Computed values

Task: estimate the LDA result for Sc2RuNi (space group Fm-3m).
Answer: bulk modulus B0 152 GPa

Q: What does PET-OMat-S (machine-learned potential) give for InGa2Al2Sb5 (space group No. 8)?
A: The bulk modulus B0 is 43 GPa.

Task: estimate the MACE-MPA-0+D3(BJ) (machine-learned potential) result for Cd2Hg4Se5S (space group No. 8).
Answer: bulk modulus B0 46 GPa

Q: What does PET-OMat-S (machine-learned potential) give for NiSnSb (space group R-3m)?
A: The bulk modulus B0 is 77 GPa.